Simulation summary

TaNbSi₂ (R3̄m), at 8 gigapascals
functional: rSCAN
calculated band gap: 0.00 eV

KTaO₂S (P4mm)
functional: HSE06@PBE
calculated band gap: 3.56 eV

InAl3N4 (P3m1)
functional: HSE06@PBE
calculated band gap: 2.46 eV

rock-salt SrO (Fm3̄m)
functional: HSE06@PBE
calculated band gap: 5.02 eV
experiment: band gap = 5.77 eV